When PdAs2 (Pa-3) is calculated with r²SCAN, the theoretical density is 7.77 g/cm³, the signed distance to the hull of all other phases (positive above) is -97 meV atom⁻¹, the E_coh is 3.63 eV/atom and the total DOS at the Fermi energy is 0.15 per eV per atom. Experimentally, it has a density of 7.935 g/cm³ (pyrite, 298 K).